Simulation summary

At the r²SCAN+rVV10 level, Mg-Ge co-doped h-BN-like GaN (16.7% Mg, 16.7% Ge of cation sites), constrained to be planar (cell and ions relaxed to zero stress, single Ga32Mg8Ge8N48 SQS cell) (remark: not checked against measurements) shows a lattice constant a of 3.343 Å and a lattice constant c of 4.571 Å.

At the r2SCAN level, polar orthorhombic (Pca21) HfO2 with Al on 6.25% of the cation sites and H on 3.12% of the anion sites (zero stress, single Hf30Al2O62H2 SQS, lowest-energy unconstrained switching path found, 32 f.u. reversed) (remark: not checked against measurements) shows a switching barrier of 58.8 meV per formula unit.

According to HSE06, the platinum–lithium complex (Pt_Si–Li_i) in Si-I (most stable configuration of each charge state) (remark: the spin is unsure) has a change in formation energy at a hydrostatic volume change of -1.5% (charge +1, Fermi level at the valence band top) of 33 meV, a change in formation energy at a hydrostatic volume change of +1.5% (charge +1, Fermi level at the valence band top) of -33 meV, a change in formation energy at -2% biaxial strain in the (001) plane in the most favourable orientation (charge +1, Fermi level at the valence band top) of -114 meV, a change in formation energy at +2% biaxial strain in the (001) plane in the most favourable orientation (charge +1, Fermi level at the valence band top) of -46 meV, a change in formation energy at -1% strain under uniaxial stress along [110] in the most favourable orientation (charge +1, Fermi level at the valence band top) of 38 meV and a change in formation energy at +1% strain under uniaxial stress along [110] in the most favourable orientation (charge +1, Fermi level at the valence band top) of -90 meV.

According to RPBE//rev-vdW-DF2, the reaction Ru(Me-amd)2* + H* → Ru(Me-amd)* + HMe-amd* on Al/Ru-terminated RuAl(110) (HMe-amd: N,N'-dimethylacetamidine, Me-amd: N,N'-dimethylacetamidinate) (remark: this method puts whole depositions too far uphill) has a reaction energy (each species adsorbed separately) of 0.11 eV.

At the rev-vdW-DF2 level, Nb(CH3)3Cl2* → Nb(CH3)3Cl* + Cl* on Si-terminated NbSi2(10-12) with 13.7 Si/nm² preadsorbed (A = 1.53 nm²) (remark: this method missed its lab check on clean surfaces' barriers; the layer has a lower arrangement that the search missed; the barrier may be too high, as the path starts above the reactants' lowest state) shows an energy of the transition state relative to the gas-phase reactant of -0.10 eV and an energy of the transition state less that on the clean surface, both relative to the gas of 1.36 eV.

According to r²SCAN+rVV10, the ligand transfer Cl* + HCOOH → HCOO* + HCl, which hands HCOO to a top Ga atom (originally bonded to 3 N and 2 Cl) on GaN(0001), with three Cl for every four top Ga atoms (1.05 nm² cell) (remark: this method missed its lab check on barriers; a higher saddle may lie on the way; other bonds change too; the polar slab has an unscreened field) has a reverse barrier (from the adsorbed products) of 0.08 eV.

According to rev-vdW-DF2 with HSE06 band edges, potassium substituting for indium (KIn) in zincblende InSb (F-43m, cubic) (atoms exchanged with reservoirs of the pure elements) (remark: an unsure finite-size correction; not converged with the cell's size; not checked against measurements) has a formation energy with Fermi level in mid gap of 1.10 eV and a most stable charge with Fermi level in mid gap of 0.00 e.

According to HSE06, an O vacancy near the interface of orthorhombic Hf0.5Zr0.5O2(100) on amorphous Al2O3 (0.1 Å into the amorphous Al2O3 from interface 2, at a site bonded to 2 Al + 1 Hf + 1 Zr) (remark: one site in one model) has a net spin moment (charge state +2) of 0.00 μB and a shortest distance across the vacancy, Al-Hf (charge state +2) of 3.17 Å.